With r2SCAN+rVV10, we obtain for the TiAl-ended antiperovskite-structured Ti<sub>3</sub>AlC(001)/TiAl(101) interface a separation work of 2.97 J/m^2, a work of adhesion (capped at twice the metal surface energy) of 2.97 J/m^2, a Young contact angle θ<sub>Y</sub> of 63 ° and a vertical distance across the interface of 2.30 Å. Calculations on a ScRu/CdSe(10-10) Schottky contact with r2SCAN meta-GGA yield an interface energy of -0.65 J/m^2. With r2SCAN+rVV10, we obtain for R-3m PdCoO2(01-12) on Ccce AuSn4(010) an ideal work of separation (W<sub>sep</sub>) of 1.29 J/m^2, a d<sub>min</sub> (film–substrate) of 2.14 Å and a contact potential difference of 0.77 eV. Calculations on the 4H-SiC/a-Hf<sub>0.8</sub>Mg<sub>0.2</sub>O<sub>1.1</sub>N<sub>0.47</sub> interface with r2SCAN with hybrid band edges (remark: a learned potential made the glass) yield a valence-band offset ΔE<sub>v</sub> (barrier for holes from 4H-SiC into Hf<sub>0.8</sub>Mg<sub>0.2</sub>O<sub>1.1</sub>N<sub>0.47</sub>) of 1.061 eV. With r2SCAN with HSE06 band edges, we obtain for an Y<sub>3</sub>Be gate electrode on a-HfO<sub>2</sub> (remark: a learned potential made the glass; doubtful) a Φ<sub>Bp</sub> of 4.595 eV. With r2SCAN meta-GGA, we obtain for a largely disordered Ti<sub>3</sub>Ni gate electrode on a-ZrO<sub>2</sub>, with 2 O/nm² at the interface (remark: a learned potential made the glass) a work function Φ of the detached electrode of 3.671 eV and a W<sub>sep</sub> (unrelaxed) of 3.861 J/m^2. With r2SCAN with HSE06 band edges, we obtain for a crystalline PtV gate electrode on a-HfO<sub>2</sub>, with 7 O/nm² at the interface (remark: a learned potential made the glass; doubtful) a Φ<sub>Bp</sub> of 2.841 eV. Calculations on a CdSiAs<sub>2</sub>(101) (I-42d)/LiRhO<sub>2</sub>(10-14) (R-3m) junction with r2SCAN+rVV10 yield an ideal work of separation (W<sub>sep</sub>) of 0.82 J/m^2, a d<sub>min</sub> (film–substrate) of 2.20 Å and an interfacial dipole energy of 0.24 eV. With r2SCAN meta-GGA, we obtain for (101)-oriented TiSi contact on (001)-oriented silicon, with arsenic substituted for silicon at the interface (1.69×10¹⁴ cm⁻²) (remark: a nearly equal site gives another shift; an idealized interface; this method failed its lab check) a segregation energy from bulk Si of -0.75 eV, a segregation energy E<sub>seg</sub> from the TiSi interior of -0.36 eV, a partitioning energy (bulk TiSi minus bulk Si) of -0.39 eV and a dopant-induced shift of the electron Schottky barrier of -0.32 eV. Calculations on a NbRh<sub>3</sub>/Si(111) Schottky contact with r2SCAN meta-GGA yield an interface energy of -1.45 J/m^2. Calculations on the GaAs/a-SiO<sub>1.71</sub>N<sub>0.19</sub> interface with dielectric-dependent PBE0 (remark: a learned potential made the glass; this method failed its lab check) yield a theoretical insulator bandgap E<sub>g</sub> of 8.546 eV. With r2SCAN+rVV10, we obtain for a LaSb(100) (Fm-3m)/YbPd(110) (Pm-3m) junction an ideal work of separation (W<sub>sep</sub>) of 1.40 J/m^2, a d<sub>min</sub> (film–substrate) of 2.70 Å and a contact potential difference of 0.63 eV. Calculations on a Nb<sub>3</sub>Ge/diamond(111) Schottky contact with r2SCAN meta-GGA yield an interface energy of 3.27 J/m^2. Calculations on P-3m1 SiTe2(10-10) on P2/c YTaO4(010) with r2SCAN+rVV10 yield a d<sub>min</sub> (film–substrate) of 3.03 Å and an interfacial dipole energy of -0.31 eV. With r2SCAN+rVV10, we obtain for the GeO<sub>2</sub>(100) (rutile type)/Au(111) interface a vertical distance across the interface of 2.64 Å. Calculations on Ta<sub>3</sub>N<sub>5</sub>(001) (Cmcm) with a Ni<sub>2</sub>Ge(001) (Pnma) overlayer with r2SCAN+rVV10 with HSE06 band edges (remark: this method failed a lab check: a barrier's change between two metals on one substrate) yield a Φ<sub>Bn</sub> of 0.36 eV and a Φ<sub>Bp</sub> of 1.87 eV. Calculations on the TiO<sub>2</sub>(101) (anatase type)/CuPd(110) interface with r2SCAN+rVV10 yield a vertical distance across the interface of 1.82 Å. Calculations on a Nb<sub>3</sub>Se<sub>4</sub>/AlGaAs<sub>2</sub>(110) Schottky contact with r2SCAN with HSE06 band edges (remark: this method failed its lab check) yield a Φ<sub>Bn</sub> of 1.04 eV and a Φ<sub>Bp</sub> of 0.70 eV. With r2SCAN with HSE06 band edges, we obtain for a Ti<sub>5</sub>Si<sub>3</sub>/Si(110) Schottky contact, with Sc segregation (remark: this method failed its lab check) a Φ<sub>Bn</sub> of 0.27 eV and a Φ<sub>Bp</sub> of 0.85 eV. With r2SCAN+rVV10, we obtain for a Zn<sub>3</sub>Mo<sub>2</sub>O<sub>9</sub>(101) (P2<sub>1</sub>/m)/GaBO<sub>3</sub>(10-14) (R-3c) junction an ideal work of separation (W<sub>sep</sub>) of 0.83 J/m^2, a d<sub>min</sub> (film–substrate) of 1.93 Å and an interfacial dipole energy of -0.38 eV. With r2SCAN+rVV10 with HSE06 band edges, we obtain for single-layer MoSSe (Se side down) on a NiTe<sub>2</sub> electrode (remark: this method failed a lab check: a barrier's change between two contacts, against spectra) a Φ<sub>Bn</sub> of 0.95 eV and a Φ<sub>Bp</sub> of 0.998 eV. Calculations on a TaSi<sub>2</sub>/Si(111) Schottky contact, with Ca segregation with r2SCAN with HSE06 band edges (remark: this method failed its lab check) yield a Φ<sub>Bn</sub> of 0.23 eV and a Φ<sub>Bp</sub> of 0.89 eV. With r2SCAN+rVV10, we obtain for a ZrN(100) (Fm-3m)/Ga<sub>2</sub>AsP(100) (P-4m2) [zincblende (110)] junction a d<sub>min</sub> (film–substrate) of 2.67 Å and an interfacial dipole energy of -2.61 eV. With r2SCAN+rVV10, we obtain for a Ta<sub>2</sub>Te<sub>3</sub>(20-1) (C2/m)/Ag(111) (Fm-3m) junction an ideal work of separation (W<sub>sep</sub>) of 0.90 J/m^2, a d<sub>min</sub> (film–substrate) of 2.80 Å and a contact potential difference of 0.33 eV. Calculations on a PbTiO<sub>3</sub>(100) (P4mm)/AlInP<sub>2</sub>(100) (P-4m2) [zincblende (110)] stack with r2SCAN+rVV10 with HSE06 band edges yield a hole barrier from PbTiO<sub>3</sub> into AlInP<sub>2</sub> of -1.44 eV and an electron barrier from AlInP<sub>2</sub> into PbTiO<sub>3</sub> of -0.77 eV. Calculations on Mg in place of Ga at the interface of HfN(111) on GaN(0001) (2.85×10¹⁴ per cm²) with HSE06 hybrid DFT (remark: another sort of site lies lower; a lone dopant may differ; an idealized interface; the same calculation in r2SCAN failed its lab check on Si and Ge) yield an energy for Ga-site substitution in the GaN interior with respect to the main interfacial site of 1.60 eV, an E(Ga site, GaN atomic layer 3) − E(main interface site) of 0.61 eV, an energy of the Ga-site substitutional defect in the first atomic layer on the GaN side, relative to the primary interface site of 0.00 eV and a relative energy (Hf site in the 2nd atomic layer of HfN vs. main interface site) of -0.85 eV. With r2SCAN with HSE06 band edges, we obtain for ZrNi2Ga on Ge(001) (remark: this method failed its lab check) a Φ<sub>Bn</sub> of 0.42 eV and a Φ<sub>Bp</sub> of 0.24 eV. With r2SCAN+rVV10, we obtain for an AlInP<sub>2</sub>(100) (P-4m2) [zincblende (110)]/La<sub>2</sub>O<sub>2</sub>Te(101) (I4/mmm) junction an ideal work of separation (W<sub>sep</sub>) of 0.59 J/m^2, a d<sub>min</sub> (film–substrate) of 2.16 Å and an interfacial dipole energy of 2.23 eV. With r2SCAN meta-GGA, we obtain for a HfNi<sub>2</sub>Si<sub>2</sub>/β-Ga<sub>2</sub>O<sub>3</sub>(001) Schottky contact an interface energy of 0.34 J/m^2. With r2SCAN+rVV10, we obtain for Pm-3m NbIr3(110) on P63/mmc InSe(0001) (remark: this method failed a lab check: work of separation) an ideal work of separation (W<sub>sep</sub>) of 1.26 J/m^2. With r2SCAN+rVV10 with HSE06 band edges, we obtain for a KI(100) (Fm-3m)/AlF<sub>3</sub>(01-12) (R-3c) stack a hole barrier from KI into AlF<sub>3</sub> of 5.35 eV and an electron barrier from AlF<sub>3</sub> into KI of -0.69 eV. With r2SCAN+rVV10, we obtain for an Au(100) (Fm-3m)/NdSe<sub>2</sub>(100) (P2<sub>1</sub>/c) junction (remark: this method failed a lab check: work of separation) an ideal work of separation (W<sub>sep</sub>) of 1.20 J/m^2.